crystal, case, functional, remark, cross section at the 1st of 3 maxima in the O K-edge NEXAFS spectrum [Mb], O K-edge XAS peak cross-section (peak 2 of 3) [Mb], "σ_peak (O K-edge XAS, peak 3 of 3) [Mb]"
amorphous InGaZnO4, "O atom (of a hydroxyl; neighbours In at 2.21 Å (which has 6 O), In at 2.22 Å (6 O), Ga at 2.23 Å (5 O); H at 0.965 Å; 0.96 Å from the defect) at interstitial H (charge +1; as a hydroxyl; nearest metals Ga at 2.6 Å, In at 2.7 Å, In at 2.7 Å, Ga at 3.0 Å and Zn at 3.4 Å), 1 eV broadening, energy scale calibrated to ZnO's measured peak", LAK with a full core hole on r²SCAN geometries, not checked against measurements; a learned potential made the glass; includes a lasting rearrangement of the glass, 1.31, 1.06, 0.52